First-principles data

1. La11Ni4Sn6 (space group C2/m): r2SCAN volume 29.7 Å³/atom